Computed values

Sc3CoC4H in Immm
functional: r²SCAN
ΔE_f: -0.52 eV/atom

ordered K0.5Na0.5AuS2 in P4/m
functional: r²SCAN
ΔE_f: -0.64 eV/atom